DFT results

formula; system; theory; remark; work function Φ of the uncoated substrate [eV]
clean copper (111) surface; ordered monolayer of the phosphonic acid C18H39O3P (R-PO(OH)2 → RPO3* + H2, R = octadecyl), coverage 5.21 molecules nm⁻², 2 per surface cell; optB88-vdW on rev-vdW-DF2 geometries; "not checked against measurements; noisy by about 0.05 eV"; 5.10